G-phase Ti6Ni16Ge7: theory against experiment

Lattice constant a: calculated: PBE 11.38 Å; PBEsol 11.26 Å | lab: 11.421 Å (Mg6Cu16Si7 type); 11.47 Å (Mg6Cu16Si7 type)